formula & case & theory & remark & I_IR per cell (E ⊥ surface) [km/mol] \\
\hline
α-cristobalite SiO2(101) with 4.9 single silanols per nm² & band of the symmetric B-O stretch of OH bonded to B (mixed with the Si-O stretch of O bonded to B and Si; motion of the slab's own bonds; one mode per cell) at the reacting site before the step B-O-H* + HfCl4 → B-O-HfCl3* + HCl (earlier: BCl3 binds at O-H and loses Cl as HCl, then H2O replaces the grafted group's Cl with OH, releasing HCl (twice)), 1.6 nm² cell & rev-vdW-DF2 & not checked against measurements; less sure, as it couples to atoms that were held & 0.0 \\